Simulation summary

r2SCAN predicts that NbGaGe [Fdd2, No. 43] has a formation energy of -0.34 eV per atom.

the study of a defect (r2SCAN+rVV10, against HSE06's band edges) predicts that chlorine at an interstitial site in As4S5 (tetraarsenic pentasulfide) [P2_1/m, No. 11] has a defect formation energy (DFE) with E_F at the center of the band gap, under defect-favoring growth conditions of 1.30 eV and an interstitial formation energy at mid-gap (elemental reference) of 0.10 eV.

r2SCAN predicts that Hf15VO32 [Im-3m] (remark: the magnetic order is undecided) has a net spin moment of 0.02 μ_B/atom.

r2SCAN predicts that the (11-3) surface of CaLa2TiO6 [P21/c] has a surface energy σ of 0.99 J/m².

r2SCAN predicts that TiTa2Mo(210) surface [F-43m, No. 216] has a WF of 4.02 eV.

r2SCAN+rVV10 predicts that Cs6SI4(11-20) surface [R-3c, No. 167] has an ionization potential (IP) of 3.74 eV.

r2SCAN predicts that the (111) surface of FeSi2 (iron disilicide) [Fm-3m, No. 225] has a r²SCAN adsorption energy of F of -1.143 eV.

HSE06 predicts that InVO4 (indium vanadate) [P-1, No. 2] has a net spin moment of 0.00 μ_B/atom.

vdW-DF-cx gives CsTlO2 [P6_3/mmc, No. 194] an average volume per atom of 18.0 A^3/atom.

r2SCAN gives GdHfRh2 [Fm-3m] a transport spin polarization (negative if minority spins dominate) of 0.00 %, a lowest plasma frequency ω_p along any direction of 5.98 eV, a largest principal plasma frequency of 5.98 eV, a ρλ product of 9.0 10⁻¹⁶ Ω m², a ρλ along the best axis of 9.0 10⁻¹⁶ Ω m² and a (ρλ)_max (worst axis) of 9.0 10⁻¹⁶ Ω m².

r2SCAN predicts that CuIn3P2Te2 [Cmm2] has a formation energy of -0.34 eV per atom.

r2SCAN gives spinel ZnSc2O4 a mass density of 4.38 g/cm³, an energy above the lowest-energy combination of other phases of 40 meV per atom and an energy of cohesion of 6.15 eV per atom.